Simulation summary

## ordered ZrSe0.75S0.25 [C2]
DFT (r2SCAN) results
formation energy referenced to the I41md phases of ZrS and ZrSe: 15.40 meV/atom